First-principles data

V_O near the a-Al₂O₃/a-In₃GaZn₂O₈ interface, 3-coordinated site (all Al) in amorphous Al₂O₃, 3.2 Å away from interface 2; r²SCAN (remark: one site in one model; one charge is only metastable; a nearby site is lower; a lower state of another sort isn't counted; not converged with the cell's size; a lower structure may be missing; the same calculation in HSE06 missed its lab check); (+2/+1) charge transition level above the VBM of amorphous In₃GaZn₂O₈: 3.11 eV; (+2/0) charge transition level above the VBM of amorphous In₃GaZn₂O₈: 2.56 eV
reduced-density amorphous InGaZnO₄ (ρ = 5.24 g cm⁻³), O atom (bonded to 1 Ga and 2 Zn; 2.39 Å from the defect) at interstitial H (charge +1; as a hydroxyl; nearest metals In at 2.6 Å, Zn at 2.7 Å, Zn at 2.7 Å, Zn at 2.7 Å and Ga at 3.3 Å); r²SCAN (remark: such values missed their lab check; a learned potential made the glass); C_Q(¹⁷O): 5.23 MHz; η (EFG): 0.09
the gas-phase dissociative electron attachment e⁻ + CH2OMe → OCH3⁻ + CH2, parent molecule: methoxymethyl radical; B2GP-PLYP-D3(BJ)//ωB97X-D3(BJ) (remark: not checked against measurements); thermochemical threshold Eth(0 K): 2.62 eV
hexagonal La2O3 in P-3m1, Zn on La's site, net spin 1 μB at charge -2 and 0 μB at charge -3; HISS + one-dimensional multiphonon theory with HSE06 coupling (remark: one charge is never the lowest (negative U); other routes probably dominate; such values missed their lab check badly, and real capture can be far faster); direct NMP electron capture cross section, 300 K, charge state -2: 5.4e-21 cm²
HfO2/SiO2 on Si(001) (model 2), O atom (bonded to 2 Si at 1.64 to 1.65 Å with an angle of 152°; 1.6 Å from the defect's centre; 0.1 Å into the Si from the Si/SiO2 interface at the channel's lower face) at a Si dangling bond (backed by two Si and one O) (charge 0; spin moment 1 μB; 0.6 Å into the Si from the Si/SiO2 interface at the channel's lower face) in a stack; HSE (remark: one small model of the interface); oxygen partial atomic charge (IAO scheme, ground state): -0.89 e
gaseous ZnCl2(SMe2), name: dichloro(dimethyl sulfide)zinc; binary-encounter-Bethe (BEB) theory on Hartree-Fock orbitals with an ωB97M-V threshold (remark: not checked against measurements); total ionisation cross section σ_ion for 10 eV electrons: 0.00541 Å²; total ionisation cross section σ_ion for 12 eV electrons: 0.400 Å²; total ionisation cross section σ_ion for 15 eV electrons: 2.45 Å²; total ionisation cross section σ_ion for 20 eV electrons: 6.34 Å²; total ionisation cross section σ_ion for 30 eV electrons: 11.9 Å²; total ionisation cross section σ_ion for 50 eV electrons: 16.6 Å²
trigonal Pt₂Al₃ in P-3m1, trigonal; RPBE + Boltzmann transport (remark: the same calculation in r2SCAN missed its lab check); phonon-limited electrical resistivity along a at 373 K: 7.59 uOhm cm; c-axis phonon-limited resistivity at 373 K: 13.5 uOhm cm; orientationally averaged phonon-limited resistivity at 373 K: 8.89 uOhm cm
dissociative electron attachment to gas-phase TiOBr₂ yielding TiBr₂⁻ + O; PBE0-D3(BJ)//ωB97X-D3(BJ) (remark: not checked against measurements; a ground state's spin is unsure); thermochemical threshold Eth(0 K): 4.78 eV
reaction MoCpCl* → MoCl* + (Cp)* on Mo(110); rev-vdW-DF2; r(Mo···C) of the scissile bond in the transition structure: 3.44 Å; absolute value of the transition-state imaginary frequency, frozen slab: 102 cm^-1; net QTAIM charge on the adsorbate in the transition state: -1.37 e; zero-point energy contribution to the forward activation barrier: 0.02 eV
cyclo[C(CCH)CCCHCH](ads) on Ir(211); rev-vdW-DF2; q_ads (Bader): -0.78 e; work function shift on adsorption at 1 adsorbate per 1.09 nm²: -0.69 eV; upper end of the adsorbate's harmonic vibrational spectrum: 3123 cm^-1
Ru(0001), with a quarter layer of O in hcp hollows (2×2), C atom (in C4H12N2Si; bonded to 3 H and N; C-N 1.46 Å; one of 2 alike) of reacted SiH2(NMe2)2 (split into C4H12N2Si (on O and Ru) and 2 × H (on Ru)), coverage 0.99 per nm²; r2SCAN ΔSCF on r2SCAN+rVV10 geometries (remark: not checked against measurements; other products may be lower; the hole is probably overscreened in this small cell); core-level C 1s binding-energy shift (relative to C bonded to 3 H and N in gaseous SiH2(NMe2)2, after adding the adsorbate-free surface's work function): -0.67 eV; final-state (screening) part of the C 1s shift (relative to C bonded to 3 H and N in gaseous SiH2(NMe2)2, after adding the adsorbate-free surface's work function): -1.45 eV
bare C54-TiSi2(001), reaction Ru(dmpd)2 → Ru(dmpd)* + dmpd* (with further changes of bonds; Ru(dmpd)2 = bis(2,4-dimethylpentadienyl)ruthenium), 1.57 nm² cell; RPBE//r2SCAN+rVV10 (remark: r2SCAN+rVV10 missed its lab check on barriers; a higher saddle may lie on the way; crowded by its periodic images; includes a rearrangement of the surface; other bonds change too; the adsorbed molecule has a nearly broken bond; the saddle may be that of another motion; the slab has a lower form); activation barrier from the adsorbed state: 1.38 eV
gaseous ZrCl2(OH), name: dichloro(hydroxo)zirconium; PBE0-D3(BJ)//ωB97X-D3(BJ) (remark: not checked against measurements); IP_vert: 7.61 eV; adiabatic ionization potential: 7.35 eV; vertical electron affinity EA_v: 0.75 eV; electron affinity E(optimized neutral) − E(optimized anion): 0.87 eV; VDE of the anion: 1.12 eV
the gas-phase reaction BiH2(vinyl) → BiH + C2H4; PBE0-D3(BJ) (remark: not checked against measurements; spin-orbit coupling is treated only roughly); 298 K reaction enthalpy: -17.6 kJ/mol; entropy of reaction at 298 K and 1 bar: 118 J/(mol K)
amorphous In-Ga-Zn oxide (In:Ga:Zn = 10:1:1), In atom (bonded to 6 O at 2.10 to 2.22 Å), defect-free, quenched sample 4; LAK on r2SCAN geometries (remark: such values missed their lab check, which had only other elements; a learned potential made the glass); ¹¹⁵In NQCC (C_Q): 145 MHz
otherwise H-capped Ge(001)-(2×1) slab in which one As replaces the other atom of the first atom's dimer, reaction Cl* + H* → HCl(g) (recombinative desorption) at neighbouring atoms of two dimers in one row (Ge-Cl and Ge-H), As without H, 2.56 nm² supercell; r2SCAN+rVV10; zero-point energy correction to the reaction energy to the separated products: -0.06 eV
Ni5Al3 in Cmmm, Cl on Ni's site, the 4e Ni site, with the a axis shorter than b; GGA-PBEsol (remark: not checked against measurements); formation energy relative to the most stable Cl site in the extreme Ni-rich limit, where a native defect has zero formation energy: 0.55 eV; formation energy relative to the most stable Cl site in the extreme Al-rich limit, where a native defect has zero formation energy: 0.00 eV; defect formation energy relative to the lowest-energy Cl site, with chemical potentials halfway between their extremes: 0.09 eV
transformation of H₂O plus Si(GeH₃)₂(SiH₃)(SiH₂OH) into SiH₂(OH)₂ plus SiH(GeH₃)₂(SiH₃) under aqueous conditions, 1 mol dm⁻³ in pure water, undissociated forms, no explicit solvent; ωB97M-V/SMD//B3LYP-D4 (remark: checked against only a few measurements); reaction free energy at 25 °C: -103.5 kJ/mol; Eel(products) − Eel(reactants): -84.4 kJ/mol
amorphous SiO2 with 4.1 OH per nm², reaction O-[C3H9Si]* + MoOF4 → O-MoOF3* + [C3H9Si]F at a full inhibitor layer of (dimethylamino)trimethylsilane (bound by SiMe3(NMe2) + H* → SiC3H9* + C2H7N; 2.8 per nm²), 1.45 nm² cell; optB88-vdW//r2SCAN+rVV10 (remark: not checked against measurements; an unconfirmed saddle; one patch of a glass that a learned potential made; the slab has a lower form); ΔE‡ relative to the separated reactants: 0.58 eV; activation barrier from the adsorbed state: 1.15 eV
Ni3Si in Pm-3m, off-center C on Si's site; PBEsol + defect scattering theory (remark: not checked against measurements; may not be converged with the cell's size); residual resistivity per atomic percent in the dilute limit: 19.8 μΩ cm per at.%
model native oxide of W: a-WO₃, 4.1 OH nm⁻², reaction O-[C4H13NSi]* + MoO2Cl2 → O-MoOCl2(O[C4H13NSi])* at a full inhibitor layer of bis(dimethylamino)dimethylsilane (bound by SiMe2(NMe2)2 + 2 H* → SiC4H13N* + C2H7N; 2.0 per nm²), less one molecule per cell,, in-plane cell area 1.46 nm², pressure of the gas 10 Pa; transition-state theory on ωB97M-V//r2SCAN+rVV10 (remark: not checked against measurements; one patch of a glass that a learned potential made; the product can fall back, so it assumes a further step that takes 1 s; with estimated vibrations); base-10 logarithm of the per-site net rate in s⁻¹ at 250 °C, assuming no competing reactions: -13.1; base-10 logarithm of the per-site net rate in s⁻¹ at 400 °C, assuming no competing reactions: -13.3; base-10 logarithm of the per-site net rate in s⁻¹ at 550 °C, assuming no competing reactions: -13.4
interstitial hydrogen in amorphous indium gallium zinc oxide (In:Ga:Zn = 1:1:4), EF at the CBM, referenced to ½H₂; HSE06 (relaxed in HSE06) (remark: a learned potential made the glass; not checked against measurements); standard deviation over samples of the formation energy at the most stable site, charge +1: 0.17 eV; inter-sample SD of ΔEf at the energetically preferred site in the -1 charge state (only the hydride included in the -1 state): 0.23 eV
NH₂/H-terminated Si(100)-(2×1) (one of each per dimer, all NH₂ on the same side of the dimer row), reaction N-H* + AlMe3 → N-AlMe2* + CH4 (first ligand exchange), simulation cell of area 1.18 nm²; HSE06-D3(BJ)//r2SCAN+rVV10 (remark: not checked against measurements); reactant Ead (negative for exothermic adsorption): -1.42 eV; energy of the separated products relative to the separated reactants: -1.28 eV; E_rxn at the preferred site among those considered (non-interacting reactants to non-interacting products): -2.12 eV; ΔE_rxn from separated reactants to products still adsorbed on the surface: -1.49 eV; desorption energy of the gas-phase product: 0.21 eV
solution-phase equilibrium H₃SiO₄⁻ + [Ba(H₂O)₉]²⁺ ⇌ [Ba(H₃SiO₄)(H₂O)₇]⁺ + 2 H₂O (solvent: water), ligand, in any protonation state: silicate; PBE0-D3(BJ)/SMD//B3LYP-D4 with no outer waters (remark: the same calculation in ωB97M-V/SMD missed its lab check; the method's mean absolute error on like measurements is 8.8 log units); common logarithm of the equilibrium binding constant at 25 °C: 5.5